We ran GGA-PBEsol on a sheet of InTe (on the lattice of InSe) and found that its electron affinity (EA) is 3.74 eV.

We ran RPBE on a sheet of Bi2Sb4Te9 and found that its electron affinity (EA) is 3.98 eV.

We ran GGA-PBEsol on a sheet of GeSe (+1.5% biaxial strain in its plane) and found that its electron affinity (EA) is 3.54 eV.

We ran HSE on a sheet of HfZrSnS6 (+1.2% biaxial strain in its plane) and found that its electron affinity (EA) is 5.79 eV.

When a sheet of BiSbSe3 is calculated with GGA-PBEsol, the electron affinity (EA) is 5.02 eV.

We ran r²SCAN on a sheet of GeS (-0.75% biaxial strain in its plane) and found that its electron affinity (EA) is 3.30 eV.

We ran GGA-PBE on a sheet of Hf2SSe3 and found that its electron affinity (EA) is 5.03 eV.

When a sheet of ZrSnSe4 (+1.5% biaxial strain in its plane) is calculated with HSE, the electron affinity (EA) is 6.30 eV.

We ran optB86b-vdW on a sheet of ordered SnS1.25Se0.75 (remark: doubtful) and found that its electron affinity (EA) is 5.18 eV.

When a sheet of TiSnF8 (-2% biaxial strain in its plane) is calculated with GGA-PBE, the electron affinity (EA) is 6.69 eV.

We ran GGA-PBEsol on a sheet of BO2N (remark: doubtful) and found that its electron affinity (EA) is 7.27 eV.

When a sheet of GaTe is calculated with GGA-PBEsol, the electron affinity (EA) is 3.84 eV.

When a sheet of WTeSe is calculated with SCAN (remark: doubtful), the electron affinity (EA) is 3.27 eV.

We ran HSE on a sheet of MnSb2Se2Te2 and found that its electron affinity (EA) is 4.37 eV.

We ran rSCAN on a sheet of ZrSSe (remark: doubtful) and found that its electron affinity (EA) is 5.14 eV.

When a sheet of ordered Mo0.5W0.5S2 (+1.5% uniaxial strain in its plane, at right angles to a shortest lattice vector) is calculated with HSEsol, the electron affinity (EA) is 4.13 eV.

When a sheet of CaCdCl4 is calculated with GGA-PBE, the electron affinity (EA) is 4.00 eV.

We ran GGA-PBE on a sheet of Hf2SnS3Se3 (-1.5% biaxial strain in its plane) and found that its electron affinity (EA) is 5.42 eV.

We ran GGA-PBEsol on a sheet of ordered Hf0.5Zr0.5O2 (+2% uniaxial strain in its plane, at right angles to a shortest lattice vector) and found that its electron affinity (EA) is 3.42 eV.

When a sheet of MoS2 is calculated with rSCAN, the electron affinity (EA) is 4.45 eV.

When a sheet of AlBAs2 is calculated with HSE, the electron affinity (EA) is 3.28 eV.

When a sheet of InGa5Te5Se (+2.25% biaxial strain in its plane) is calculated with r²SCAN (remark: doubtful), the electron affinity (EA) is 4.15 eV.

We ran GGA-PBE on a sheet of Y2OSe2 and found that its electron affinity (EA) is 4.57 eV.

When a sheet of GeBi2Te4 (-1% uniaxial strain in its plane, at right angles to a shortest lattice vector) is calculated with GGA-PBEsol (remark: doubtful), the electron affinity (EA) is 4.37 eV.